First-principles data

monoclinic K₂BaHgF₆ (P2₁/c) by r²SCAN => theoretical minimum direct energy gap 4.08 eV, theoretical band gap with SOC 3.66 eV
hexagonal Cs₃V₂Br₉ (P6₃/mmc) by HSE06 => theoretical minimum direct energy gap 2.43 eV
orthorhombic strontium thiogallate (Fddd) by r²SCAN => theoretical minimum direct energy gap 3.29 eV
orthorhombic Cs₂VF₆ (Cmcm) by HSE06 => theoretical minimum direct energy gap 3.41 eV
Tl2Y2UTe6 (C2/m) by HSE06 => theoretical minimum direct energy gap 1.47 eV
orthorhombic YAgBi₂S₅ (Cmc2₁) by HSE06 => theoretical minimum direct energy gap 1.50 eV, theoretical band gap with SOC 1.17 eV, theoretical minimum direct band gap with spin-orbit coupling 1.17 eV
monoclinic SbO₂H₅Cl₆ (C2/c) by HSE06 => theoretical minimum direct energy gap 3.18 eV, theoretical band gap with SOC 3.18 eV, theoretical minimum direct band gap with spin-orbit coupling 3.18 eV
monoclinic MgInTiCl₆ (Cc) by r2SCAN+U+rVV10 => theoretical minimum direct energy gap 1.64 eV